Formula	Symmetry	System	Method	Remark	Near-Fermi-level density of states (DOS, window half-width ≈ 0.2 eV) [states/eV per atom]
CaCu3PdZn2 intermetallic	Fmm2, #42	+0.8% biaxial strain in the (001) plane	DFT-r2SCAN	doubtful	0.342